Computed values

formula & system & theory & remark & lattice relaxation energy in charge state 0, starting from the relaxed structure of charge state -1 [eV] & S (q = 0, from the q = -1 geometry) & ħω_eff, charge state q = 0, along the 0/-1 configuration coordinate [meV] & lattice relaxation energy in charge state -1, starting from the relaxed structure of charge state 0 [eV] & S (q = -1, from the q = 0 geometry) & ħω_eff, charge state q = -1, along the 0/-1 configuration coordinate [meV] \\
\hline
alpha-quartz SiO$_{2}$ & F interstitial ($\mathrm{F_{i}}$), net spin 1 μB at charge 0 and 0 μB at charge -1 & DD-r2SCAN & such values missed their lab check & 1.94 & 73 & 23 & 2.67 & 59 & 42 \\